tetragonal LaSbSe(1 1 2) slab (space group I4/mmm) by r2SCAN+rVV10 => surface energy σ 0.7 J m-2
tetragonal BaOs2AsP(0 0 1) slab (space group P4/mmm) by r2SCAN => surface energy σ 0.6 J m-2